Computed values

| Crystal | Functional | Remark | Result |
|---|---|---|---|
| single adatom of W on the Cu(111) substrate capped with one pseudomorphic Rh layer | DFT (PBEsol) | not checked against measurements; the added element's arrangement is assumed | Ea for hopping along the fast-diffusion direction 0.292 eV; surface exchange barrier 0.876 eV |
| isolated Cu adatom on Al(111) with 25% Ni in the top layer | DFT (PBEsol) | not checked against measurements; a lower route may have been missed; the adatom is metastable, as it's lower once it enters or rearranges the surface; the clean slab's structure differs between functionals; the added element's arrangement is assumed | Ea for hopping along the fast-diffusion direction 1.566 eV; activation energy for surface diffusion by hopping, second-lowest-barrier direction 1.643 eV; surface exchange barrier 1.246 eV |